Simulation summary

In0.1875Al0.8125As0.875Sb0.125/In0.4375Ga0.5625As on InP(001)
functional: HSE06 + SOC
electron barrier from the first layer into the second: -0.805 eV
hole barrier from the first layer into the second: -0.245 eV
theoretical first layer's gap: 1.677 eV
theoretical second layer's gap: 0.627 eV

Si→S substitution at the PtSi(001)/Si(001) junction interface, impurity sheet density 0.84×10¹⁴ cm⁻²
functional: r²SCAN
remark: another sort of site lies lower; the Fermi level reaches a band edge; an idealized interface; this method failed its lab check
electron barrier: 0.44 eV
hole barrier: 0.34 eV

InGaP₂(112) [zincblende (110)]/ZnF₂(100) junction
functional: r2SCAN+rVV10 with HSE06 band edges
valence offset (film less substrate): 3.86 eV
conduction offset (film less substrate): -0.51 eV

LaSn₃(110)/MgB₇(010)
functional: r2SCAN+rVV10
shortest distance across: 2.34 Å
interface dipole: 0.71 eV

cubic CuI(110)/ZrSe₃(001)
functional: r2SCAN+rVV10
work of separation: 0.14 J/m²
shortest distance across: 2.47 Å
interface dipole: 0.41 eV

Ibam Ba2ZnSb2(110) on P4/mmm Ca3BN3(100)
functional: r2SCAN+rVV10 with HSE06 band edges
valence offset (film less substrate): 0.25 eV
conduction offset (film less substrate): -0.43 eV

LiTl(100)/monoclinic HfO₂(101̄)
functional: r2SCAN+rVV10 with HSE06 band edges
remark: this method failed a lab check: a barrier's change between two metals on one substrate
electron barrier: 0.84 eV
hole barrier: 4.83 eV

PrCd(100)/Cu₂HgGeS₄(001)
functional: r2SCAN+rVV10 with HSE06 band edges
remark: this method failed a lab check: a barrier's change between two metals on one substrate; 4f levels left out
electron barrier: 0.50 eV
hole barrier: 0.59 eV

film of a-Si₀.₇Ga₀.₃O₁.₈₅ on SiGe
functional: dielectric-dependent PBE0
remark: a learned potential made the glass; this method failed its lab check
theoretical insulator gap: 8.058 eV

Tb(101̄0)/SrWO₄(001)
functional: r2SCAN+rVV10 with HSE06 band edges
remark: this method failed a lab check: a barrier's change between two metals on one substrate; 4f levels left out
electron barrier: 0.68 eV
hole barrier: 5.27 eV

film of a-Sc₂Si₂O₇ on ML MoS₂
functional: r²SCAN
remark: a learned potential made the glass; this method failed its lab check
insulator density: 2.704 g/cm³
insulator's optical permittivity: 2.813

CdS(0001) covered by CuAl₂
functional: r²SCAN
interface energy: 0.15 J/m²

HfC on GaN(0001)
functional: r²SCAN
interface energy: -1.32 J/m²

Im-3m Cr(100) on I4/mmm Sr4P2O(001)
functional: r2SCAN+rVV10
shortest distance across: 2.52 Å
interface dipole: 1.99 eV

HfS₂(0001)/AlInN₂(010) [wurtzite (10-10)]
functional: r2SCAN+rVV10
work of separation: 0.53 J/m²
shortest distance across: 2.76 Å
interface dipole: 0.19 eV

Ta₂O₅(111)/CaMoO₄(112) junction
functional: r2SCAN+rVV10 with HSE06 band edges
valence offset (film less substrate): 0.94 eV
conduction offset (film less substrate): 0.81 eV

MgLa on 4H-SiC(000-1)
functional: r2SCAN with HSE06 band edges
remark: this method failed its lab check
electron barrier: 1.88 eV
hole barrier: 1.25 eV

2L-Nb₂CuSe₄
functional: r2SCAN+rVV10
normal stiffness: 73.4 GPa/nm
shear stiffness: 10.6 GPa/nm
gap between the layers' outermost nuclei: 3.148 Å

Si(110) covered by Ni₂Si, with Sb segregated at the interface
functional: r²SCAN
interface energy: 1.10 J/m²

GaSb(110)/GeF₂(011)
functional: r2SCAN+rVV10
work of separation: 0.23 J/m²
shortest distance across: 2.02 Å
interface dipole: -0.04 eV

Cu₃Al(100)/TiS₂(0001)
functional: r2SCAN+rVV10
shortest distance across: 2.25 Å
interface dipole: -0.94 eV

crystalline HfZrN₂–a-HfSiO₄ interface, with 2 O/nm² at the interface
functional: r²SCAN
remark: a learned potential made the glass; this method failed its lab check
effective work function: 3.888 eV

Re(0001)/Nb₄AlC₃(0001)
functional: r2SCAN+rVV10
work of separation: 5.18 J/m²
shortest distance across: 2.65 Å
contact potential: 0.60 eV

amorphous Dy0.6Hf0.4O1.7 on GaN
functional: r2SCAN with hybrid band edges
remark: a learned potential made the glass; 4f levels left out
hole barrier: 1.255 eV

film of a-Ba₀.₇Ti₀.₃O₁.₃ on 4H-SiC
functional: dielectric-dependent PBE0
remark: a learned potential made the glass
theoretical insulator gap: 5.177 eV

ML MoS₂ contacted by W(111)
functional: r2SCAN+rVV10 with HSE06 band edges
remark: the sheet didn't stay whole; this method failed a lab check: a barrier's change between two contacts, against spectra
electron barrier: 0.76 eV
hole barrier: 1.317 eV

Os(0001) coating on WO₃(1̄01)
functional: r2SCAN+rVV10
spacing: 1.99 Å

Nb₃Te(100)/Nb₃Sn(100)
functional: r2SCAN+rVV10
work of separation: 4.90 J/m²
shortest distance across: 2.65 Å
contact potential: -0.34 eV

InGaP₂(100) [zincblende (110)]/SiGe(110)
functional: r2SCAN+rVV10
work of separation: 2.54 J/m²
shortest distance across: 2.26 Å
interface dipole: -0.05 eV

F impurity on the O site at the Pt(110)/β-Ga₂O₃(100) interface, impurity sheet density 1.89×10¹⁴ cm⁻²
functional: HSE
remark: a lone dopant may differ; an idealized interface; the same calculation in r2SCAN failed its lab check on Si and Ge
shift of the electron barrier (doped less clean): -0.40 eV

TaNi₂(110)/Zr₂InN(0001)
functional: r2SCAN+rVV10
work of separation: 4.46 J/m²
shortest distance across: 2.63 Å
contact potential: 0.31 eV

GaN(0001̄) covered by Pt₃Zn
functional: r²SCAN
interface energy: 0.85 J/m²